Computed values

According to PBEsol, CsRb2CrF6 (space group Fm-3m) has a net magnetization of 0.30 Bohr magnetons per atom.